1. InGaZnO₄ (amorphous), Zn atom (neighbours O at 1.91, 2.10, 2.13, 2.16 and 2.18 Å; nearest metal Ga at 2.81 Å; 2.59 Å from the defect) at interstitial H (charge 0; as H on metal; nearest metals Zn at 2.0 Å, Ga at 2.3 Å, Ga at 2.5 Å, Zn at 2.6 Å and Zn at 2.7 Å): r2SCAN (remark: a learned potential made the glass; the structure isn't a minimum in HSE06; this form is never the stable one in HSE06) atomic s spin population ρs in the PAW sphere -0.002 electrons, p-orbital spin population in the atom's PAW sphere -0.002 electrons, d contribution to the atomic spin moment inside the PAW sphere 0.003 electrons